Computed values

Compound; Space group; Case; Theory; Remark; Result
two-atom system of uncharged W and Tl in free space; -; lowest-energy state found, with respect to the isolated atoms; scalar-relativistic CCSD(T); "not checked against measurements; lacks spin-orbit coupling, which matters here"; interaction potential at an internuclear distance of 2.6 Å -1.714 eV
amorphous Al₂O₃ film on amorphous InGaZn₄O₇; -; "In atom (bonded to 6 O at 2.09 to 2.48 Å; 3.6 Å into the amorphous InGaZn4O7 from the interface) in a stack"; r2SCAN ΔSCF on HSE06 geometries; "atoms' shifts narrowly missed their lab check; one small model of the interface"; In 3d XPS peak shift towards higher binding energy from the average position inside the amorphous InGaZn₄O₇ 0.06 eV
HexSH adsorbed on amorphous HfO2 with 6.7 OH per nm²; -; molecular adsorption, coverage 0.84 nm⁻²; r2SCAN+rVV10; "not checked against measurements; one small patch, and a learned potential made the glass"; binding energy to the surface (negative if bound) -1.24 eV
elementary step CH₂NH₂* + * → CHNH₂* + H* on Ir(111); -; -; RPBE//rev-vdW-DF2; -; activation energy (E_a) relative to the adsorbed reactant state 0.61 eV
the gas-phase reaction TiHBr3 → TiBr2 + HBr; -; -; PBE0-D3(BJ); "not checked against measurements; the saddle lies below the separated products; the functionals disagree widely; the products need a change of spin"; "enthalpy of activation, ΔH‡, at T = 298 K for one step 199.2 kJ/mol; one-step activation entropy at 298 K and 1 bar 26 J/(mol K)"
dissociation of adsorbed WOI₄ into WOI₃* and I* on Si-terminated t-WSi₂(112) (tetragonal); -; -; optB88-vdW//rev-vdW-DF2; "this method puts whole depositions too far uphill; the surface itself rearranges"; reaction energy with each species adsorbed separately -0.95 eV
ruthenium (Ru); P6₃/mmc; strained along the (11-20) plane normal, no lateral cell relaxation; r2SCAN; -; minimum eigenvalue of the acoustic tensor at 9% tensile strain 92.0 GPa
two-atom system of uncharged He and Kr in free space; -; lowest-energy state found, with respect to the isolated atoms; scalar-relativistic PBE0; the same calculation in r2SCAN missed its lab check on noble gases' repulsion below 80 eV; "interaction potential at an internuclear distance of 2.2 Å 0.457 eV; interaction potential at an internuclear distance of 2.4 Å 0.214 eV; interaction potential at an internuclear distance of 2.6 Å 0.096 eV; interaction potential at an internuclear distance of 2.8 Å 0.040 eV; interaction potential at an internuclear distance of 3 Å 0.015 eV"
beta-gallium(III) oxide; C2/m; interstitial carbon (Cᵢ), total spin moment of 0 μB in the +2 charge state and 1 μB in the +1 charge state; r2SCAN; "one charge is never the lowest (negative U); this method missed its lab check"; "(+/2+) level relative to the valence band maximum 2.80 eV; (+/2+) level's depth below the conduction band minimum 0.22 eV"
diamond cubic Si; Fd-3m; Cr on Si's site; HSE06; this charge state isn't settled; "nearest-neighbour Cr–Si distance, charge state +1 2.48 Å; Cr displacement from the ideal lattice site, charge state +1 0.27 Å; nearest-neighbour Cr–Si distance, charge state 0 2.42 Å; Cr displacement from the ideal lattice site, charge state 0 0.14 Å; nearest-neighbour Cr–Si distance, charge state -1 2.40 Å; Cr displacement from the ideal lattice site, charge state -1 0.09 Å"
clean Ge(100)-p(2×2) with buckled dimers; -; BCl3 adsorbed, 1.28 nm² supercell; rev-vdW-DF2//r2SCAN+rVV10; "this method missed its lab check on desorption; the adsorbed molecule has a nearly broken bond"; E_ads of the molecule (negative = bound) -0.79 eV
polar orthorhombic (Pca21) ZrO₂ with Sr on 3.12% of the cation sites and compensating vacancies on 1.56% of the O sites; -; (111) film, equibiaxial strain 0%, one SQS realization, cell contents Zr₃₁SrO₆₃; r2SCAN; not checked against measurements; "a 5.296 Å; cell length b 5.078 Å; cell length c 5.120 Å"
the gas-phase dissociative ionization e⁻ + C2H3 → C2H2 + H⁺ + 2 e⁻; -; parent molecule: vinyl radical; r2SCAN-D4//ωB97X-D3(BJ); not checked against measurements; thermochemical threshold E_th(0 K) 15.41 eV
4H-SiC; P63mc; Fe on C's site, on the 2a site with 4 Si neighbours at a mean 1.89 Å; DD-RSH-CAM; this method missed its lab check; "most positive stable charge state 3 e; minimum stable charge q_min -1 e"
an N vacancy near the interface of SiO2 on Si3N4; -; 6.2 Å into the amorphous Si3N4 from interface 2, at a site bonded to 3 Si; HSE06; "one site in one model; not converged with the cell's size; this method missed its lab check"; Hubbard U of the defect level, U_eff, with q = -3 as the middle charge state 1.23 eV
amorphous phase of In-Ga-Zn-O with 1:1:2 cation stoichiometry; -; "O atom (neighbours Ga at 1.83 Å (which has 4 O), Ga at 1.90 Å (4 O), Zn at 1.92 Å (3 O); 2.69 Å from the defect) at an O vacancy holding two H (charge +1; as two H on metals; the missing O was bonded to 1 Ga and 2 Zn; nearest metals Ga at 1.9 Å, Zn at 2.0 Å, Zn at 2.2 Å, Zn at 3.2 Å and Ga at 3.3 Å)"; r2SCAN; "a learned potential made the glass; the structure isn't a minimum in HSE06; this form is never the stable one in HSE06"; "contact hyperfine parameter for O-17 -9.1 MHz; oxygen-17 principal hyperfine parameter A of smallest magnitude 2.9 MHz; ¹⁷O hyperfine coupling A_yy (intermediate-magnitude principal value) 3.0 MHz; largest-magnitude principal component of the oxygen-17 hyperfine interaction -33.1 MHz"